Computed values

Formula & System & Method & Remark & Result \\
\hline
a-InGaO (In:Ga = 2:1) & O atom (bonded to 3 In and 1 Ga; 2.41 Å from the defect) at an O vacancy holding two H (charge 0; as two H on metals; the missing O was bonded to 1 In and 2 Ga; nearest metals Ga at 2.0 Å, Ga at 2.1 Å, In at 2.4 Å, In at 2.9 Å and Ga at 3.6 Å) & r²SCAN & such values missed their lab check; a learned potential made the glass & quadrupole coupling C_Q of ¹⁷O -2.43 MHz; field-gradient asymmetry η 0.72 \\
amorphous In2O3 & O atom (bonded to 4 In; 3.32 Å from the defect) at interstitial H (charge +1; as a hydroxyl; nearest metals In at 2.6 Å, In at 2.6 Å, In at 2.6 Å, In at 2.7 Å and In at 2.8 Å) & HSE06 on r2SCAN geometries & such values missed their lab check; a learned potential made the glass & quadrupole coupling C_Q of ¹⁷O 1.99 MHz \\
amorphous oxide with a metal composition of In:Ga:Zn = 1:3:6 & O atom (bonded to 4 Zn; 2.93 Å from the defect) at an O vacancy with one H 2.9 Å away (charge -1; as H on metal; the missing O was bonded to 1 Ga and 2 Zn; the metals nearest to the vacant site are Ga at 1.5 Å, Zn at 1.7 Å, Zn at 1.8 Å, Zn at 2.7 Å and Ga at 3.3 Å) & r²SCAN & such values missed their lab check; a learned potential made the glass; metals trap two of the electrons, and in HSE06 such forms are almost never as stable as charge +1 & quadrupole coupling C_Q of ¹⁷O 2.37 MHz; field-gradient asymmetry η 0.70 \\
amorphous In-Zn oxide (In:Zn = 1:1) & O atom (bonded to 3 In and 1 Zn; 3.65 Å from the defect) at interstitial H (charge -1; as a hydroxyl; nearest metals In at 2.5 Å, In at 2.7 Å, In at 2.8 Å, In at 2.8 Å and In at 3.1 Å) & r²SCAN & such values missed their lab check; a learned potential made the glass; it may ionize in a larger cell; metals trap two of the electrons, and in HSE06 such forms are almost never as stable as charge +1; the sign means little, as η is near 1 & quadrupole coupling C_Q of ¹⁷O -1.78 MHz; field-gradient asymmetry η 0.94 \\
a-GaZnO (Ga:Zn = 5:1) & O atom (bonded to 2 Ga and 1 Zn; to 3 Ga and 1 Zn without the defect; 3.12 Å from the defect) at an O vacancy (charge 0; the missing O was bonded to 3 Ga; nearest metals Ga at 1.5 Å, Ga at 1.8 Å, Ga at 2.4 Å, Zn at 3.2 Å and Ga at 3.5 Å) & LAK on r2SCAN geometries & such values missed their lab check; a learned potential made the glass & quadrupole coupling C_Q of ¹⁷O 5.70 MHz \\
amorphous In-Ga-Zn oxide (In:Ga:Zn = 3:1:1) & O atom (bonded to 3 In and 1 Zn; 3.36 Å from the defect) at an O vacancy (charge +2; the missing O was bonded to 2 In and 1 Ga; nearest metals Ga at 2.1 Å, In at 2.2 Å, In at 2.3 Å, In at 3.1 Å and Zn at 3.4 Å) & LAK on r2SCAN geometries & such values missed their lab check; a learned potential made the glass; the sign means little, as η is near 1 & quadrupole coupling C_Q of ¹⁷O -2.98 MHz \\
amorphous oxide with a metal composition of In:Ga:Zn = 3:2:1 & O atom (bonded to 3 In and 1 Zn at 1.95 to 2.54 Å), defect-free quenched configuration #3 & r2SCAN with semicore states & such values missed their lab check; a learned potential made the glass & quadrupole coupling C_Q of ¹⁷O 1.68 MHz \\
amorphous In-Ga oxide (In:Ga = 1:5) & O atom (bonded to 2 In and 1 Ga; to 2 In and 2 Ga without the defect; 2.35 Å from the defect) at an O vacancy holding one H (charge -1; as H on metal; the missing O was bonded to 3 Ga; nearest metals Ga at 2.0 Å, Ga at 2.2 Å, Ga at 2.2 Å, Ga at 3.4 Å and In at 3.5 Å) & r²SCAN & such values missed their lab check; a learned potential made the glass; it may ionize in a larger cell; metals trap two of the electrons, and in HSE06 such forms are almost never as stable as charge +1 & quadrupole coupling C_Q of ¹⁷O -5.15 MHz; field-gradient asymmetry η 0.41 \\
amorphous oxide with a metal composition of In:Ga:Zn = 5:1:6 & O atom (bonded to 1 In and 3 Zn; 2.25 Å from the defect) at an O vacancy holding one H (charge -1; as H on metal; the missing O was bonded to 4 In; nearest metals In at 1.5 Å, In at 2.1 Å, In at 2.2 Å, In at 2.5 Å and Zn at 3.7 Å) & LAK on r2SCAN geometries & such values missed their lab check; a learned potential made the glass; it may ionize in a larger cell; metals trap two of the electrons, and in HSE06 such forms are almost never as stable as charge +1 & quadrupole coupling C_Q of ¹⁷O -2.02 MHz \\
amorphous In-Zn oxide (In:Zn = 1:3) & O atom (bonded to 1 In and 3 Zn; 3.67 Å from the defect) at interstitial H (charge -1; as H on metal; nearest metals In at 1.8 Å, Zn at 2.5 Å, Zn at 2.6 Å, Zn at 2.7 Å and Zn at 3.2 Å) & HSE06 on r2SCAN geometries & such values missed their lab check; a learned potential made the glass; usually not the lowest form at this charge; the sign means little, as η is near 1 & quadrupole coupling C_Q of ¹⁷O -1.69 MHz \\
amorphous oxide with a metal composition of In:Ga:Zn = 1:2:1 & O atom (bonded to 2 Ga at 1.81 to 1.86 Å), defect-free quenched configuration #8 & LAK on r2SCAN geometries & such values missed their lab check; a learned potential made the glass & quadrupole coupling C_Q of ¹⁷O 4.49 MHz \\
a-InZnO (In:Zn = 2:1) & O atom (bonded to 3 In and 1 Zn; 3.70 Å from the defect) at interstitial H (charge +1; as a hydroxyl; nearest metals Zn at 2.4 Å, In at 2.5 Å, In at 2.6 Å, In at 2.7 Å and Zn at 2.8 Å) & r²SCAN & such values missed their lab check; a learned potential made the glass & quadrupole coupling C_Q of ¹⁷O -2.16 MHz; field-gradient asymmetry η 0.75 \\
a-InGaZnO$_4$ obtained at a quenching rate of 3 K ps⁻¹ & O atom (bonded to 1 In, 1 Ga and 1 Zn; 3.99 Å from the defect) at an O vacancy with one H 2.1 Å away (charge -1; as H on metal; the missing O was bonded to 2 In, 1 Ga and 1 Zn; the metals nearest to the vacant site are In at 1.3 Å, In at 2.1 Å, Ga at 2.3 Å, Zn at 2.7 Å and Ga at 3.4 Å) & HSE06 on r2SCAN geometries & such values missed their lab check; a learned potential made the glass; metals trap two of the electrons, and in HSE06 such forms are almost never as stable as charge +1 & quadrupole coupling C_Q of ¹⁷O 3.76 MHz \\
a-GaZnO (Ga:Zn = 2:1) & O atom (bonded to 3 Ga at 1.84 to 1.91 Å), defect-free quenched configuration #3 & r2SCAN with semicore states & such values missed their lab check; a learned potential made the glass & quadrupole coupling C_Q of ¹⁷O 4.84 MHz \\
amorphous Ga-Zn oxide (Ga:Zn = 1:2) & O atom (bonded to 2 Ga and 1 Zn; 2.82 Å from the defect) at an O vacancy holding two H (charge +2; as one H on metal and a hydroxyl; the missing O was bonded to 1 Ga and 3 Zn; nearest metals Zn at 1.7 Å, Zn at 2.0 Å, Zn at 2.9 Å, Ga at 3.0 Å and Zn at 3.1 Å) & LAK on r2SCAN geometries & such values missed their lab check; a learned potential made the glass; includes a lasting rearrangement of the glass & quadrupole coupling C_Q of ¹⁷O 4.74 MHz \\
a-InZnO (In:Zn = 5:1) & O atom (bonded to 3 In and 1 Zn; 3.15 Å from the defect) at an O vacancy (charge +2; the missing O was bonded to 1 In and 2 Zn; nearest metals Zn at 2.0 Å, Zn at 2.1 Å, In at 2.3 Å, Zn at 3.2 Å and In at 3.6 Å) & HSE06 on r2SCAN geometries & such values missed their lab check; a learned potential made the glass & quadrupole coupling C_Q of ¹⁷O 5.47 MHz \\